When the reaction B-C + H2O → B-OH + H-C of one molecule with one B-C bond in amorphous SiBCN with 8 at.% H (Si28B24N54C8H10 model) (at one 1.6 Å bond picked as typical, with the attacked B bonded to 2 N and 1 C, and the leaving C to 4 B at angles of 108°, 118° and 119° to the bond, at the transition state) is calculated with r2SCAN+rVV10 (remark: the glass is a bond-switching model), the imaginary wavenumber ν̃‡ with the spectator glass atoms fixed is 921 cm^-1, the r(B_attacked–C_leaving) is 1.84 Å, the r(B_attacked–O_molecule) is 1.56 Å, the distance of the transferred hydrogen atom from the molecule's oxygen atom is 1.31 Å and the interatomic distance between the departing C and the migrating H is 1.29 Å.

When magnesium replacing silicon in 3C-silicon carbide (charge -2, no free-carrier scattering, 1e20 defects/cm³) is calculated with HSE06 (partly with r2SCAN force constants) + T-matrix and Boltzmann transport (remark: the same calculation in r2SCAN missed its lab check on dopants that give free carriers; may not be converged in the phonon mesh), the lattice thermal conductivity κL at 300 K in the mass-only approximation for defect scattering is 530 W/(m·K).

We ran RPBE//r2SCAN+rVV10 on an inhibitor layer of aniline (bound by aniline → C6H6N* + H*) on bare RuO2(110) (1.18 nm² cell) (remark: r2SCAN+rVV10 missed its lab check on layers' densities and losses; another form of the layer is likelier; its electronic state is in doubt) and found that its θ_sat, until sites run out or further molecules gain over 0.6 eV less than the first is 1.7 molecules per nm².

We ran PBEsol ΔSCF on r2SCAN+rVV10 geometries on a surface Ru atom (bonded to 9 Ru, and to N of the adsorbate; 0.1 Å above the adsorbate-free surface's top heavy atom; one of 2 alike) beside the adsorbed product of the step Hf(NMe2)4 → Hf(NMe2)3* + NMe2* on bare Ru(0001) (coverage 0.99 per nm²) (remark: its lab check passed, but had no case like this; the product may have lower forms) and found that its Ru 3d5/2 XPS peak position on a Fermi-referenced binding-energy scale calibrated with one measured line is 279.79 eV and its Ru 3d5/2 core-level shift with respect to the substrate line is -0.20 eV.

When gaseous AlMe(nPr) (name: methyl(propyl)aluminium) is calculated with ωB97M-V//ωB97X-D3(BJ) (remark: not checked against measurements), the vertical IP is 6.67 eV, the electron affinity (vertical) is 0.59 eV, the adiabatic electron affinity EA_ad is 1.02 eV and the vertical detachment energy of the anion is 1.22 eV.

When interstitial H in diamond cubic Si in Fd-3m (charge -1) is calculated with hybrid DFT (HSE06) (remark: from a small supercell, whose images affect the defect strongly), the smallest eigenvalue of the on-site force-constant matrix of H is 2.1 eV/Å², the H self-force constant in the principal direction of intermediate stiffness is 2.1 eV/Å² and the H self-force constant along the stiffest principal axis is 3.8 eV/Å².

When a free-standing 0.84 nm thick (10-10) film of MoP in P-6m2 (6 atomic layers, unlike faces with the top one P-terminated, with 9.7 N atoms/nm² adsorbed in an ordered layer on the top face, 300 K, current along [0001]) is calculated with PBEsol on rescaled r2SCAN geometries (remark: not checked against measurements), the ballistic conductance per unit width G/W is 6.79 G₀/nm, the ballistic conductance per unit cross-sectional area is 0.630 ×10¹⁵ S/m², the area-normalized ballistic conductance relative to bulk is 0.831, the conductivity relative to bulk at the same constant relaxation time is 0.873 and the ballistic conductance ratio G/G_clean (same crystallographic direction) is 0.783.

We ran optB88-vdW//r2SCAN+rVV10 on the reaction [C5H7O2]* + Ru(tmm)(CO)3 → [C5H7O2]Ru(tmm)(CO)2* + CO (Ru(tmm)(CO)3 = tricarbonyl(trimethylenemethane)ruthenium) at a full inhibitor layer of acetylacetone (enol) (bound by Hacac → C5H7O2* + ½ H2; 2.7 per nm²), less one molecule per cell, on bare Co(0001) surface (1.47 nm² cell) (remark: not checked against measurements; other bonds change too) and found that its ΔEr for forming the adsorbed products from the non-interacting reactants is -1.16 eV and its reaction energy from the separated reactants to the separated products is -0.27 eV.

We ran DFT (LDA) on the anatase polymorph of TiO2 with substitution of 1 Ti by Nd and 1 O by F in every 8 formula units (lowest arrangement found, stress-free) (remark: the same calculation in r2SCAN+rVV10 missed its lab check; the rutile cell is partly reconstructed; these methods wrongly put other TiO2 phases below rutile) and found that its energy difference ΔE relative to the rutile structure is -81.7 meV per formula unit.

When a free pair of neutral chlorine and arsenic atoms (lowest electronic state found, spin-unrestricted) is calculated with scalar-relativistic r2SCAN, the Nα − Nβ at R = 1.8 Å is 2 and the Nα − Nβ at R = 2 Å is 2.

When Si on O's site in Cu2O in Pn-3m is calculated with r2SCAN with HSE06 band edges (remark: spin-orbit coupling matters here, and is left out), the (+/0) level relative to the valence band maximum is 0.63 eV and the (+/0) level's depth below the conduction band minimum is 1.41 eV.

When an O atom (bonded to 2 In and 2 Zn; to 1 In and 2 Zn without the defect; 2.69 Å from the defect) at interstitial H (charge -1; as H on metal; nearest metals In at 1.8 Å, Zn at 2.3 Å, Zn at 2.7 Å, Zn at 2.9 Å and Zn at 3.0 Å) in amorphous ternary oxide containing indium and zinc in a mole ratio of 1 to 1 is calculated with DFT (r2SCAN) (remark: such values missed their lab check; a learned potential made the glass; usually not the lowest form at this charge; includes a lasting rearrangement of the glass; the sign means little, as η is near 1), the oxygen-17 quadrupolar coupling C_Q is -2.19 MHz and the EFG tensor asymmetry is 0.98.

We ran r2SCAN+rVV10 on a shorted capacitor of polar (Pca21) Hf0.5Zr0.5O2 (001) between Mo(110) electrodes (8 cation planes thick, ordered alloy, bcc Mo strained to fit the film, abrupt single-domain model, polarization counted from cubic fluorite, with 1/2 O added and 1/2 H added for each outermost cation at its top interface, polarized away from the top interface, planes counted from the interface that the polarization points away from) (remark: not checked against measurements) and found that its polar cation–anion offset (out of plane, cation plane no. 7) is 0.28 Å.

We ran PBE0-D3(BJ) on r2SCAN+rVV10 geometries on the reaction Si-OH + H2O → Si-OH + H2O of one molecule with one Si-OH bond in amorphous SiO2 network averaging 1/6 OH group per Si atom (model stoichiometry Si36O75H6) (lowest found in a search over such bonds) (remark: barely checked against measurements; the glass is a bond-switching model; probably about 0.2 eV too low, to judge by coupled cluster on molecules) and found that its relative TS energy ΔETS (w.r.t. the gas-phase reactant and guest-free glass) is 0.75 eV.

We ran DFT (r2SCAN) on an O atom (bonded to 2 In and 1 Ga; 2.69 Å from the defect) at an O vacancy (charge 0; the missing O was bonded to 1 In and 2 Ga; nearest metals Ga at 1.5 Å, In at 1.7 Å, Ga at 2.5 Å, Zn at 3.3 Å and In at 3.4 Å) in low-density amorphous InGaZnO4 (5.53 g/cm³) (remark: not checked against measurements; a learned potential made the glass; with the core hole its sign may differ) and found that its initial-state O 1s core-level binding energy shift relative to the O average in the defect-free film is 0.06 eV and its initial-state ΔBE(O 1s) vs. the same atom without the defect is -0.33 eV.

When the polar Pca2₁ phase of Hf0.5Zr0.5O2 with 3.12 cat.% La and F on 1.56% of anion sites (stress-free, one quasi-random Zr16Hf15LaO63F cell) is calculated with DFT-PBEsol (remark: not checked against measurements), the one third of the trace of the optical dielectric tensor is 5.29.